DFT results

| crystal | symmetry | theory | electron effective mass m* [m_0] |
|---|---|---|---|
| Rb2PdTe2 | Immm | r2SCAN+rVV10 | 0.51 |